Calculated properties

crystal & case & method & remark & pre-modification mean Bader charge of surface Ti that becomes bonded to 2 added S [e] & q_Ti from Bader analysis, averaged over surface Ti with 2 bonded added S, after modification [e] & initial mean bond distance to back-bonded N neighbors, intact bonds, for surface Ti that takes up 2 added S [Å] & mean d(Ti–N) of intact back bonds, post-modification, surface Ti with 2 added S [Å] \\
\hline
S-covered TiN(100) at a coverage of 16.8 S atoms/nm², starting from the clean surface & 0.71 nm² cell & r²SCAN+rVV10 & a rebuilt layer, which a real surface needn't reach; the slab may be too thin & 1.78 & 1.94 & 2.110 & 2.231 \\